DFT results

When the strontium nickel oxide SrNi4O8 (space group R-3m) is calculated with vdW-DF-cx, the density of states within about 0.4 eV of the Fermi level is 0.651 states/eV per atom, the spin polarisation near the Fermi level is 47.69 % and the largest spin moment on one atom is 0.924 μB.

We ran DFT-HSE06 on Cd substituting for Al (6-fold site) in CaY2Cu2Al7 (space group R-3m) (1 in 28) and found that its density of states within about 0.4 eV of the Fermi level is 0.315 states/eV per atom.

When a neutral Pd-on-Te antisite in PdCr2Te4 (space group I41/amd) (28-atom cell) is calculated with DFT-r2SCAN, the density of states within about 0.4 eV of the Fermi level is 0.561 states/eV per atom, the spin polarisation near the Fermi level is 1.15 %, the net spin moment of the cell is 23.36 μB and the largest spin moment on one atom is 3.284 μB.

When ZrTa2Ir2Ga2 intermetallic (space group R-3m) is calculated with r²SCAN+SOC, the density of states within about 0.4 eV of the Fermi level is 0.320 states/eV per atom.

We ran SCAN+rVV10 on Ta3MoAs4P4 (space group Cm) and found that its density of states within about 0.4 eV of the Fermi level is 0.280 states/eV per atom.

When Na substituting for Zr in rock-salt ZrC (space group Fm-3m) (1 in 16) is calculated with DFT-r2SCAN, the density of states within about 0.4 eV of the Fermi level is 0.262 states/eV per atom.

We ran r²SCAN+rVV10 on a neutral Zn vacancy in SrIrNiZn (space group R3m) (32-atom cell) and found that its density of states within about 0.4 eV of the Fermi level is 0.632 states/eV per atom.

We ran HSEsol on Ti2Pt2Pd intermetallic (space group P4/mbm) and found that its density of states within about 0.4 eV of the Fermi level is 0.351 states/eV per atom.

When zinc incorporated on the copper sublattice (ZnCu) in Ca4Cu intermetallic (space group P-42_1c) (12.5% Zn) is calculated with DFT-PBEsol, the density of states within about 0.4 eV of the Fermi level is 0.993 states/eV per atom.

We ran r²SCAN+D3(BJ)+SOC on the zirconium rhodium arsenide ZrRhAs (space group Pnma) (remark: doubtful) and found that its density of states within about 0.4 eV of the Fermi level is 0.263 states/eV per atom.

When CaMg14Zr (space group P4/mmm) is calculated with DFT-r2SCAN, the density of states within about 0.4 eV of the Fermi level is 0.542 states/eV per atom.

We ran GAM on 4H(a)-TaSe2 and found that its density of states within about 0.4 eV of the Fermi level is 0.644 states/eV per atom.

When Pt3Ga intermetallic (space group I4/mcm) is calculated with BLYP, the density of states within about 0.4 eV of the Fermi level is 0.560 states/eV per atom.

When bismuth incorporated on the magnesium sublattice (BiMg) in magnesium copper tin sulfide MgCuSnS4 (space group Imma) (1 in 4) is calculated with DFT-PBEsol, the density of states within about 0.4 eV of the Fermi level is 0.505 states/eV per atom.

When ordered Mg0.5Cd0.5S0.5Te0.5 (space group P4/mmm) is calculated with DFT-HSE06, the density of states within about 0.4 eV of the Fermi level is 0.077 states/eV per atom.

We ran BEEF-vdW on a neutral vacant iridium site (VIr) (site 2 of 3) in strontium iridium indium germanide Sr2Ir4InGe3 (space group P-4m2) (30-atom cell) and found that its density of states within about 0.4 eV of the Fermi level is 0.472 states/eV per atom.